| formula | symmetry | case | theory | remark | result | observed |
|---|---|---|---|---|---|---|
| ordered Ge0.25Si0.75O2 | #65 | neutral Si monovacancy (site 1 of 2), 24-atom cell | r2SCAN | - | average outward displacement of the defect's nearest neighbors 0.123 Å; largest displacement of a host atom 0.166 Å | - |
| HfPtSi | #62 | - | vdW-DF2 | doubtful: it includes the strain energy of another functional's geometry | formation energy per atom -0.7 eV per atom | - |
| CdI2-type PtO2 | - | sheet, 1 layer | LDA | - | conduction-band effective mass 1.40 m_e | - |
| ordered InTe0.25Se0.5S0.25 | #6 | sheet, 1 layer | PBE+D3(BJ) | - | formation energy per atom -0.4 eV per atom | - |
| ordered Ge0.5Si0.5C | #160 | - | PET-MAD-S 1.6 (machine-learned potential) | - | cell volume per atom 11 Å³ per atom | - |
| Ga2SeS | P3m1 | Ge substituting for Ga (site 4 of 4), 1 in 16 | PBE+D3 | doubtful: it includes the strain energy of another functional's geometry | energy of substitution 1.7 eV | - |
| AgCuIn4 | #97 | - | r2SCAN | - | density of states within about 0.4 eV of the Fermi energy 0.356 states/eV per atom | - |
| TaSn2SSe5 | - | sheet | PBE | - | lattice parameter along the a axis 6.631 Å; cell parameter along the b axis 11.55 Å; average nearest-neighbor distance 2.592 Å; thickness between the outermost atoms 3.113 Å; mean separation ⟨d⟩ between tantalum and its 6 closest neighbors 2.595 Å | - |
| ordered In0.5Ga0.25Al0.25Sb | #115 | - | PBE | - | lattice parameter along the a axis 4.545 Å; c 12.87 Å | - |
| FeS2 | - | (001) film, about 8 Å thick, with Se for the outermost S | LDA | - | average nearest-neighbor distance 2.151 Å; thickness between the outermost atoms 6.894 Å; minimum distance d_min from a substitution site to any atom in the rest of the slab 2.253 Å | - |
| Sc2Ti2O7 | #12 | Mg substituting for Sc, 16.7% Mg | PBE | - | net spin magnetic moment per cell 0.999 Bohr magnetons; highest spin magnetic moment among all atomic sites 0.147 Bohr magnetons | - |
| ordered Si0.5Ge0.125Sn0.375 | #3 | - | LDA | - | formation energy per atom 0.1 eV per atom | - |
| C | #69 | neutral vacancy, 24-atom cell | SCC-DFTB+LJ (tight binding) | doubtful: the moment doesn't fit the electron count, so bands are partly filled on this k-mesh | net spin magnetic moment per cell 1.538 Bohr magnetons; highest spin magnetic moment among all atomic sites 0.503 Bohr magnetons | - |
| PbCaZrTiO6 | #82 | - | r2SCAN | doubtful | hole eff. mass (directional harmonic avg.) 1.341 m_e | - |
| Na2CoSnO4 | #12 | Al substituting for Co, 1 in 4 | HSE06 | doubtful: the moment doesn't fit the electron count, so bands are partly filled on this k-mesh | calculated widest DOS gap near the Fermi level E_F 1.901 eV; calculated energy gap between occupied and unoccupied states 0.000 eV; net spin magnetic moment per cell 8.25 Bohr magnetons; highest spin magnetic moment among all atomic sites 2.539 Bohr magnetons | - |
| hcp Al | #194 | (10-10) facet, 19.7 Å film | PBE | - | surface energy 0.8 J/m^2 | Al (Fm-3m): mean surface energy 1.14 J/m² (in ultra high vacuum or helium) |